Simulation summary

ωB97X-D3(BJ) run on the gas-phase oxidative addition Ir(C2H4)(acac) + CH3CH2I → Ir(C2H4)(C2H5)(acac)I, acac: acetylacetonate finished: r(C···I) in the product (cleaved bond) = 3.41 Å, Mayer bond order between the formerly bonded C and I atoms in the product = 0.04, Ir–C internuclear separation for the product's new bond = 2.06 Å, Mayer bond order of the new Ir-C bond in the product = 0.99, Ir–I internuclear separation for the product's new bond = 2.58 Å, Mayer bond order of the new Ir-I bond in the product = 0.91